First-principles data

MACE-MPA-0 (machine-learned potential) run on C2 Co3 Mg2 Pd3 in P4̄m2 finished: lowest optical phonon at the zone centre (negative if imaginary) = 24.36 cm⁻¹
PET-OMat-S (machine-learned potential) run on S2 Ta1 Te2 W1, freestanding sheet finished: lowest optical phonon at the zone centre (negative if imaginary) = 76.56 cm⁻¹
MACE-MPA-0 (machine-learned potential) run on silica (SiO₂) in P6₂22, biaxially strained by +1.5% in the (101̄0) plane finished: lowest optical phonon at the zone centre (negative if imaginary) = 16.09 cm⁻¹
DFT-PBEsol run on antifluorite lithium telluride, -3% uniaxial strain parallel to [001] finished: lowest optical phonon at the zone centre (negative if imaginary) = 261.6 cm⁻¹, mean electronic relative permittivity = 5.141, long-wavelength refractive index (mean over directions) = 2.267, birefringence (extraordinary less ordinary index) = -0.018
DFT-PBEsol run on O5 Sn1 W1 in I4mm finished: lowest optical phonon at the zone centre (negative if imaginary) = -156.5 cm⁻¹, mean electronic relative permittivity = 3.630
SevenNet-0 (machine-learned potential) run on Br1 Cs1 K1 N1 O8 in I4̄m2 finished: lowest optical phonon at the zone centre (negative if imaginary) = 25.44 cm⁻¹
PET-OMAD-S (machine-learned potential) run on TiHfCN in P4/mmm, +1.6% uniaxial strain along [001], other dimensions held finished: lowest optical phonon at the zone centre (negative if imaginary) = 213.9 cm⁻¹
DFT-PBEsol run on Al1 B2 N4 Y1 in R3m finished: lowest optical phonon at the zone centre (negative if imaginary) = -64.34 cm⁻¹, mean electronic relative permittivity = 7.661, long-wavelength refractive index (mean over directions) = 2.768
PET-MAD-S 1.6 (machine-learned potential) run on Ga3AlP2N2 in P3m1 finished: lowest optical phonon at the zone centre (negative if imaginary) = 83.59 cm⁻¹
MACE-MPA-0 (machine-learned potential) run on NbTeF2 in P4/mmm, +2.4% biaxial strain in the (001) plane finished: lowest optical phonon at the zone centre (negative if imaginary) = -128.7 cm⁻¹
PET-OMat-S (machine-learned potential) run on ordered Ge₀.₂₅Si₀.₇₅ in P2₁/m, P = 1.5 GPa finished: lowest optical phonon at the zone centre (negative if imaginary) = 70.62 cm⁻¹
GFN1-xTB (tight binding) run on O8 Pb1 Ru3 in Cmmm finished: lowest optical phonon at the zone centre (negative if imaginary) = 105.5 cm⁻¹